First-principles data

bixbyite In₂O₃, substitutional Te on the O site, net spin moment: 1 μB for charge +5, 0 μB for charge +4; HSE06 (remark: one charge is never the lowest (negative U); it has rearranged away from the named sites; an unsure charge correction; from an extrapolated curve; such barriers missed their lab check, and real ones can be far lower); classical capture barrier from the configuration-coordinate curves (electron capture at charge +5) 0.31 eV
gallium nitride (GaN), substitutional Mg on the Ga site adjacent to the Ga vacancy, net spin moment: 2 μB for charge +2, 1 μB for charge +1; r2SCAN (remark: the same atoms are lower as another defect; one charge would lose its carrier to a band; such barriers missed their lab check, and real ones can be far lower); classical capture barrier from the configuration-coordinate curves (hole capture at charge +1) 0.15 eV
zinc-blende GaAs (space group F-43m), C on As's site next to a vacancy of As, net spin 0 μB at charge +2 and 1 μB at charge +1; HSE06 (remark: one charge is never the lowest (negative U); such barriers missed their lab check, and real ones can be far lower); classical capture barrier from the configuration-coordinate curves (hole capture at charge +1) 0.00 eV; Marcus capture barrier (hole capture at charge +1) 0.00 eV
wurtzite AlN (space group P63mc), Al on N's site, net spin 1 μB at charge -1 and 0 μB at charge -2; HISS (remark: such barriers missed their lab check, and real ones can be far lower); classical capture barrier from the configuration-coordinate curves (electron capture at charge -1) 0.17 eV; Marcus capture barrier (electron capture at charge -1) 0.15 eV
4H-SiC, substitutional Be on the Si site adjacent to substitutional Mg on the Si site, at two h-type Si lattice sites, spin moment 1 μB in the -1 charge state and 0 μB in the -2 charge state, the -2 state being metastable rather than the lowest-energy form; DD-r2SCAN (remark: the spin is unsure; from an extrapolated curve; such barriers missed their lab check, and real ones can be far lower); classical capture barrier from the configuration-coordinate curves (electron capture at charge -1) 1.73 eV; classical capture barrier from the configuration-coordinate curves (hole capture at charge -2) 0.81 eV
BN (space group F-43m), substitutional C on the N site, net spin moment: 1 μB for charge 0, 0 μB for charge -1; HSE06 (remark: from an extrapolated curve; such barriers missed their lab check, and real ones can be far lower); classical capture barrier from the configuration-coordinate curves (hole capture at charge -1) 0.07 eV; Marcus capture barrier (hole capture at charge -1) 0.02 eV
cubic diamond (C), substitutional Zr impurity, net spin moment: 1 μB for charge +1, 0 μB for charge 0; HSE06 (remark: from an extrapolated curve; such barriers missed their lab check, and real ones can be far lower); classical capture barrier from the configuration-coordinate curves (hole capture at charge 0) 0.05 eV
beta-Si₃N₄, substitutional C on the N site adjacent to the N vacancy, 3-fold Si-coordinated N site (mean distance 1.74 Å) and 3-fold Si-coordinated N site (mean distance 1.74 Å), total magnetic moment 1 μB for q = -1 and 0 μB for q = -2, metastable configuration for q = -1; DD-r2SCAN (remark: the pair isn't bound at some charges; such barriers missed their lab check, and real ones can be far lower); classical capture barrier from the configuration-coordinate curves (electron capture at charge -1) 1.00 eV; Marcus capture barrier (electron capture at charge -1) 0.68 eV; Marcus capture barrier (hole capture at charge -2) 2.48 eV
hexagonal La2O3 (space group P-3m1), Sn on La's site, net spin 0 μB at charge +1 and 1 μB at charge 0, in a metastable form at charge +1; r2SCAN (remark: one charge is never the lowest (negative U); the host also self-traps holes; such barriers missed their lab check, and real ones can be far lower); classical capture barrier from the configuration-coordinate curves (hole capture at charge 0) 0.27 eV; Marcus capture barrier (hole capture at charge 0) 0.15 eV
anatase (TiO₂), substitutional Cu on the Ti site, net spin moment: 2 μB for charge -1, 1 μB for charge -2; DD-r2SCAN (remark: the carrier changes its orbital on the way; from an extrapolated curve; such barriers missed their lab check, and real ones can be far lower); classical capture barrier from the configuration-coordinate curves (electron capture at charge -1) 0.27 eV
cassiterite (SnO₂), substitutional Hg on the Sn site, net spin moment: 1 μB for charge -1, 0 μB for charge -2; r2SCAN (remark: from an extrapolated curve; such barriers missed their lab check, and real ones can be far lower); classical capture barrier from the configuration-coordinate curves (hole capture at charge -2) 0.38 eV
Si, substitutional C impurity adjacent to interstitial Cl, spin magnetic moments of 1 and 0 μB in charge states 0 and -1, respectively, metastable in charge state 0; HSE06 (remark: it has rearranged away from the named sites; from an extrapolated curve; such barriers missed their lab check, and real ones can be far lower); classical capture barrier from the configuration-coordinate curves (hole capture at charge -1) 1.78 eV
hafnium zirconium oxide (HfZrO₄) (space group Pc), O vacancy adjacent to interstitial H, O site, CN = 1 Hf + 2 Zr, ⟨d⟩ = 2.11 Å, M = 1 μB (q = -2) and 0 μB (q = -3); HISS (remark: a lower electronic state was found; such barriers missed their lab check, and real ones can be far lower); classical capture barrier from the configuration-coordinate curves (electron capture at charge -2) 0.11 eV; Marcus capture barrier (electron capture at charge -2) 0.11 eV
beta-Ga₂O₃, substitutional C on the O site adjacent to the O vacancy, O sites: CN = 3 to Ga, d_avg = 1.91 Å, and CN = 4 to Ga, d_avg = 2.01 Å, M = 0 μB (q = 0), 1 μB (q = -1); r2SCAN (remark: one charge is never the lowest (negative U); one vibration describes it poorly; the host also self-traps holes; such barriers missed their lab check, and real ones can be far lower); classical capture barrier from the configuration-coordinate curves (hole capture at charge -1) 0.92 eV
zircon-type ZrSiO₄, Zr vacancy, net spin moment: 1 μB for charge -1, 0 μB for charge -2; DD-r2SCAN (remark: one charge is never the lowest (negative U); the carrier changes its orbital on the way; from an extrapolated curve; such barriers missed their lab check, and real ones can be far lower); classical capture barrier from the configuration-coordinate curves (hole capture at charge -2) 0.10 eV
rhombohedral LaAlO3 (space group R-3c), Cu on Al's site, net spin 1 μB at charge -1 and 0 μB at charge -2; HSE06 (remark: such barriers missed their lab check, and real ones can be far lower); classical capture barrier from the configuration-coordinate curves (electron capture at charge -1) 0.00 eV; Marcus capture barrier (electron capture at charge -1) 0.00 eV; Marcus capture barrier (hole capture at charge -2) 2.01 eV
wurtzite ZnO (space group P63mc), As on O's site, net spin 1 μB at charge 0 and 0 μB at charge -1; r2SCAN (remark: from an extrapolated curve; such barriers missed their lab check, and real ones can be far lower); classical capture barrier from the configuration-coordinate curves (hole capture at charge -1) 0.21 eV
magnesium oxide (MgO), substitutional Ga on the Mg site, net spin moment: 0 μB for charge +1, 1 μB for charge 0; r2SCAN (remark: one charge is never the lowest (negative U); such barriers missed their lab check, and real ones can be far lower); classical capture barrier from the configuration-coordinate curves (hole capture at charge 0) 1.92 eV
monoclinic ZrO2 (space group P21/c), Pd on Zr's site, net spin 1 μB at charge -1 and 0 μB at charge -2, in a metastable form at charge -1; DD-r2SCAN (remark: the carrier changes its orbital on the way; the host also self-traps holes; from an extrapolated curve; such barriers missed their lab check, and real ones can be far lower); classical capture barrier from the configuration-coordinate curves (hole capture at charge -2) 0.43 eV
monoclinic HfO2 (space group P21/c), Ba on Hf's site next to Ta on Hf's site, net spin 1 μB at charge -2 and 2 μB at charge -3; HSE06 (remark: the spin is unsure; the pair isn't bound at some charges; such barriers missed their lab check, and real ones can be far lower); classical capture barrier from the configuration-coordinate curves (electron capture at charge -2) 0.16 eV
α-quartz SiO2 (space group P3221), F on O's site next to Mg on Si's site, net spin 0 μB at charge +1 and 1 μB at charge 0; HSE06 (remark: it has rearranged away from the named sites; one vibration describes it poorly; from an extrapolated curve; such barriers missed their lab check, and real ones can be far lower); classical capture barrier from the configuration-coordinate curves (electron capture at charge +1) 0.10 eV; classical capture barrier from the configuration-coordinate curves (hole capture at charge 0) 0.79 eV
alpha-Al2O3 (space group R-3c), interstitial Pt, net spin 1 μB at charge -1 and 0 μB at charge -2, in a metastable form at charge -1; DD-r2SCAN (remark: one charge is never the lowest (negative U); one vibration describes it poorly; such barriers missed their lab check, and real ones can be far lower); classical capture barrier from the configuration-coordinate curves (electron capture at charge -1) 1.03 eV; Marcus capture barrier (electron capture at charge -1) 0.62 eV; Marcus capture barrier (hole capture at charge -2) 1.16 eV
indium gallium zinc oxide (InGaZnO₄) (space group P2/m), substitutional W on the In site adjacent to an O interstitial, with an ordered cation distribution, In sublattice site surrounded by 6 O at 2.19 Å on average, net spin moment 1 μB when the charge is +2 and 0 μB when it is +1, in a metastable geometry when it is +1; HISS (remark: one charge is never the lowest (negative U); such barriers missed their lab check, and real ones can be far lower); classical capture barrier from the configuration-coordinate curves (electron capture at charge +2) 0.13 eV; Marcus capture barrier (electron capture at charge +2) 0.09 eV; Marcus capture barrier (hole capture at charge +1) 0.00 eV
CuAu-I ordered InGaAs₂, substitutional Ag on the Ga site, net spin moment: 1 μB for charge -1, 0 μB for charge -2; DD-r2SCAN (remark: from an extrapolated curve; such barriers missed their lab check, and real ones can be far lower); classical capture barrier from the configuration-coordinate curves (hole capture at charge -2) 0.65 eV